Relaxed structures from a DFT study of Cu substituting for Al at the coincidence interface of NiAl(110) with bcc Ta(110)

They can include metastable forms and reference structures, such as a clean host or a free molecule. Learned potentials proposed many of the starting structures, and made any amorphous part.

A slab (Al47CuNi48Ta36), relaxed in r2SCAN with the first 21 atoms held:
132
Lattice="8.5906 0 0 2.8635 8.0993 0 0 0 36.48" pbc="T T F"
Ta 1.503 1.775 13.38
Ta 4.367 1.775 13.38
Ta 7.23 1.775 13.38
Ta 3.086 4.408 13.448
Ta 5.95 4.408 13.448
Ta 8.814 4.408 13.448
Ta 4.67 7.041 13.38
Ta 7.533 7.041 13.38
Ta 10.397 7.041 13.38
Ni 1.654 0.359 15.676
Ni 4.518 0.359 15.676
Ni 7.381 0.359 15.676
Al 3.048 2.416 15.734
Al 5.911 2.416 15.734
Al 8.775 2.416 15.734
Ni 1.654 4.408 15.704
Ni 4.518 4.408 15.704
Ni 7.382 4.408 15.704
Al 3.125 6.4 15.734
Al 5.989 6.4 15.734
Al 8.852 6.4 15.734
Cu 10.723 7.114 4.623
Ta 5.995 0.333 6.457
Ta 0.281 0.421 6.509
Ta 3.109 0.367 6.487
Ta 2.132 3.037 6.492
Ta 4.996 3.048 6.498
Ta 7.857 3.057 6.49
Ta 9.716 5.702 6.507
Ta 3.996 5.791 6.454
Ta 6.886 5.757 6.485
Ta 4.057 1.707 8.741
Ta 6.916 1.7 8.736
Ta 3.087 4.41 8.72
Ta 5.949 4.406 8.725
Ta 4.982 7.111 8.728
Ta 7.848 7.109 8.727
Ta 10.71 7.11 8.735
Ta 1.206 1.72 8.781
Ta 8.8 4.392 8.766
Ta 5.029 3.079 11.044
Ta 4.005 5.74 11.044
Ta 6.868 5.74 11.045
Ta 0.223 0.353 11.102
Ta 3.089 0.355 11.097
Ta 5.953 0.355 11.094
Ta 2.167 3.083 11.054
Ta 7.89 3.073 11.053
Ta 9.734 5.743 11.05
Al 0.223 0.358 17.73
Al 3.086 0.358 17.73
Al 5.95 0.358 17.73
Ni 1.645 2.36 17.747
Ni 4.509 2.36 17.747
Ni 7.371 2.36 17.745
Al 3.086 4.408 17.748
Al 5.95 4.408 17.748
Al 8.814 4.407 17.748
Ni 4.529 6.456 17.745
Ni 7.391 6.455 17.748
Ni 10.255 6.455 17.747
Ni 1.655 0.358 19.77
Ni 4.518 0.358 19.771
Ni 7.381 0.357 19.77
Al 3.084 2.383 19.771
Al 5.948 2.382 19.771
Al 8.81 2.383 19.77
Ni 1.655 4.408 19.773
Ni 4.519 4.407 19.771
Ni 7.38 4.408 19.771
Al 3.09 6.432 19.77
Al 5.952 6.432 19.772
Al 8.816 6.432 19.771
Al 0.223 0.357 21.798
Al 3.084 0.358 21.8
Al 5.952 0.357 21.8
Ni 1.653 2.38 21.791
Ni 4.518 2.374 21.793
Ni 7.382 2.377 21.795
Al 3.088 4.406 21.795
Al 5.95 4.407 21.796
Al 8.812 4.408 21.795
Ni 4.518 6.436 21.795
Ni 7.382 6.439 21.793
Ni 10.247 6.434 21.791
Ni 1.647 0.356 23.83
Ni 4.518 0.356 23.824
Ni 7.39 0.357 23.83
Al 3.08 2.378 23.821
Al 5.957 2.381 23.823
Al 8.813 2.383 23.823
Ni 1.655 4.406 23.816
Ni 4.516 4.4 23.817
Ni 7.384 4.413 23.817
Al 3.088 6.429 23.823
Al 5.943 6.431 23.823
Al 8.82 6.434 23.821
Ni 4.519 2.366 25.837
Al 3.087 4.4 25.834
Al 5.95 4.406 25.828
Al 8.813 4.411 25.834
Ni 7.381 6.446 25.837
Al 0.223 0.356 25.868
Al 3.066 0.355 25.852
Al 5.971 0.357 25.852
Ni 1.638 2.377 25.863
Ni 7.399 2.385 25.874
Ni 4.502 6.426 25.874
Ni 10.262 6.434 25.863
Ni 4.518 0.356 27.823
Al 3.095 2.383 27.847
Al 5.939 2.382 27.85
Ni 1.655 4.405 27.824
Ni 4.52 4.407 27.834
Ni 7.38 4.404 27.834
Al 5.962 6.429 27.85
Al 8.805 6.428 27.847
Ni 1.64 0.353 27.906
Ni 7.397 0.359 27.906
Al 8.818 2.365 27.924
Al 3.082 6.446 27.924
Ni 1.758 2.417 29.766
Ni 4.516 2.386 29.776
Ni 7.284 2.405 29.766
Ni 4.616 6.406 29.766
Ni 7.385 6.424 29.776
Ni 10.142 6.393 29.766
Al 3.107 0.358 29.948
Al 5.93 0.353 29.948
Al 3.093 4.426 29.95
Al 5.95 4.405 29.974
Al 8.807 4.384 29.95
